Simulation summary

At the vdW-DF2 level, Sc replacing Sn in A15 V3Sn (No. 223) (1 in 8) shows a mean density of states in a window of roughly ±0.4 eV centred on EF of 1.357 states/eV per atom.
According to TM, a neutral missing Cu atom in tetragonal Pt3Cu2 (No. 83) (30-atom cell) has a mean density of states in a window of roughly ±0.4 eV centred on EF of 0.950 states/eV per atom.
At the DFT (LDA) level, Pt replacing Li (10-fold site) in tetragonal Li4OBr2 (No. 139) (1 in 36) shows a total spin magnetic moment of the cell of 0.999 Bohr magnetons and a maximum site-projected spin moment of 0.566 Bohr magnetons.
At the HISS+SOC level, rhombohedral CaLa2ZrO6(10-10) (No. 148) (5.2 Å film) (remark: doubtful: it includes the strain energy of another functional's geometry) shows a surface energy of 1.17 J/m^2.
At the DFT (LDA) level, a neutral missing Te atom in monoclinic Ag2HgSnS3Te (No. 8) (32-atom cell) shows a calculated electronic gap between occupied and empty levels of 0.031 eV.
According to DFT-PBEsol, a neutral missing Al atom (next to 6 Al, 2 Pt and 6 Rh) in orthorhombic Rh5PtAl6 (No. 65) (36-atom cell, from the pure elements) has a formation enthalpy of 2.35 eV.
At the DFT (r2SCAN) level, rhombohedral Ag3Al(11-20) (No. 166) (4.3 Å film) shows a mean NN distance of 2.701 Å, a film thickness measured between the outermost atomic centers of 2.875 Å and a minimum interatomic distance of 2.661 Å.
According to r2SCAN+SOC, Ir2AuZn3 (P4/mmm) (remark: doubtful: it includes the strain energy of another functional's geometry) has a ΔEf of -0.21 eV/atom.